DFT results

Calculations on the (010) surface of LaYIrGa [#38] (6.2 Å thick layer) with PET-OMat-S (machine-learned potential) yield a surface energy γ of 0.8 J/m2.
With rMS-RPBEl, we obtain for V3TeSe5 [#8] (remark: doubtful: it includes the strain energy of another functional's geometry) a ΔEf of -0.6 eV atom⁻¹.
Calculations on SrPd2Sb2 [#129] with DFT-PBEsol yield a D(E) averaged from about 0.2 eV below to about 0.2 eV above EF of 0.459 states/eV per atom.
With vdW-DF, we obtain for Au2AsPO8 [P-4] a mean atomic volume of 14 Å³/atom.
With TM, we obtain for a neutral vacant titanium site (Va_Ti) (site 2 of 2) in Ti2WNb2C5 [#160] (calculated in a cell of 40 atoms) a D(E) averaged from about 0.4 eV below to about 0.4 eV above EF of 0.308 states/eV per atom.
Calculations on CaP4 [#14] with DFT-PBEsol yield a bulk modulus K of 51 GPa.
Calculations on Zr2Ni3Sn2 [#160] with DFT-PBEsol yield a lowest optical-branch frequency at the BZ center (negative for an imaginary mode) of 85.89 cm-1.
With DFT-PBEsol, we obtain for FeRhPdZn [F-43m] (remark: without LO-TO splitting) a top zone-centre optical mode of 222 cm-1.
Calculations on Mg substituting for Sb (5-fold site) in a sheet of InSb2S4F (1 in 8) with DFT-HSE06 yield a computed largest eigenvalue gap in the neighborhood of the Fermi level of 1.517 eV, a computed electronic gap between occupied and empty levels of 0.389 eV, a total spin moment per cell of 1 Bohr magnetons and a largest on-site spin moment of 0.226 Bohr magnetons.
With vdW-DF-cx, we obtain for a neutral Mo vacancy (site 3 of 3) in Mo3VSe8 [Pmm2] (24-atom cell, from the pure elements) (remark: doubtful: it includes the strain energy of another functional's geometry) a ΔEf of 5.2 eV.
With PBEsol+U, we obtain for a substitutional strontium impurity at the scandium site (Sr_Sc) in 2H-ScCuO2 (1 of 8 replaced) a total spin moment per cell of 1 Bohr magnetons and a largest on-site spin moment of 0.102 Bohr magnetons.
Calculations on a neutral vacant tantalum site (Va_Ta) in TaNbN2 [#164] (36-atom host supercell, chemical potentials taken from the elemental phases) with DFT-r2SCAN yield a ΔEf of 2.5 eV.
With HISS, we obtain for the (010) surface of BaAg2Te2 [#62] (9.2 Å thick layer) (remark: doubtful: it includes the strain energy of another functional's geometry) a surface energy γ of 0.4 J/m2.
Calculations on the (101) surface of YScSn [#129] (7.7 Å thick layer) with DFT-PBEsol yield a surface energy γ of 1.5 J/m2.
Calculations on a substitutional iron impurity at the titanium site (Fe_Ti) in Ti3NbN4 [#221] (1 of 12 replaced) with HISS (remark: doubtful) yield a total spin moment per cell of 3.548 Bohr magnetons.
Calculations on a substitutional aluminum impurity at the germanium site (Al_Ge) (site 3 of 3) in LiCo6Ge6 [#162] (1 of 18 replaced) with DFT-PBEsol yield a D(E) averaged from about 0.4 eV below to about 0.4 eV above EF of 0.810 states/eV per atom.